Simulation summary

With r2SCAN+SOC, we obtain for CsAgAc2F8 (P2/m) a valence spin splitting of 0.00 meV, a valence spin splitting coefficient α of 0.00 eV Å, a conduction spin splitting of 0.00 meV and a conduction spin splitting coefficient α of 0.00 eV Å. Calculations on Cs2GaH3P4O14 (P21/c) with r2SCAN+SOC yield a valence spin splitting of 0.00 meV, a valence spin splitting coefficient α of 0.00 eV Å, a conduction spin splitting of 0.00 meV and a conduction spin splitting coefficient α of 0.00 eV Å. With r2SCAN+SOC, we obtain for C36H30Ge2O2 (P-1) a valence spin splitting of 0.00 meV, a valence spin splitting coefficient α of 0.00 eV Å, a conduction spin splitting of 0.00 meV and a conduction spin splitting coefficient α of 0.00 eV Å. With r2SCAN+SOC, we obtain for C8H10O5 (P21) a valence spin splitting of 3 meV and a conduction spin splitting of 0.00 meV. Calculations on C11H7Cl3N2O (P-1) with r2SCAN+SOC yield a valence spin splitting of 0.00 meV, a valence spin splitting coefficient α of 0.00 eV Å, a conduction spin splitting of 0.00 meV and a conduction spin splitting coefficient α of 0.00 eV Å. With r2SCAN+SOC, we obtain for CsBiIn2Br6 (R3) a valence spin splitting of 45 meV, a valence spin splitting coefficient α of 0.50 eV Å and a conduction spin splitting of 310 meV. Calculations on monoclinic AgCl4F (C2/c) with r2SCAN+SOC yield a valence spin splitting of 0.00 meV, a valence spin splitting coefficient α of 0.00 eV Å, a conduction spin splitting of 0.00 meV and a conduction spin splitting coefficient α of 0.00 eV Å. With r2SCAN+SOC, we obtain for monoclinic C4H6PtS6 (P2_1/c) a valence spin splitting of 0.00 meV, a valence spin splitting coefficient α of 0.00 eV Å, a conduction spin splitting of 0.00 meV and a conduction spin splitting coefficient α of 0.00 eV Å. With r2SCAN+SOC, we obtain for trigonal SrBa2Sb2 (P-3m1) a valence spin splitting of 0.00 meV, a valence spin splitting coefficient α of 0.00 eV Å, a conduction spin splitting of 0.00 meV and a conduction spin splitting coefficient α of 0.00 eV Å. Calculations on monoclinic C5H6LiN3O3 (P2_1/c) with r2SCAN+SOC yield a valence spin splitting of 0.00 meV, a valence spin splitting coefficient α of 0.00 eV Å, a conduction spin splitting of 0.00 meV and a conduction spin splitting coefficient α of 0.00 eV Å. With r2SCAN+SOC, we obtain for orthorhombic BeN4H12Cl2 (Pna2_1) a valence spin splitting of 0.00 meV and a conduction spin splitting of 0.00 meV. With r2SCAN+SOC, we obtain for Li4NBr (R-3m) a valence spin splitting of 0.00 meV, a valence spin splitting coefficient α of 0.00 eV Å, a conduction spin splitting of 0.00 meV and a conduction spin splitting coefficient α of 0.00 eV Å.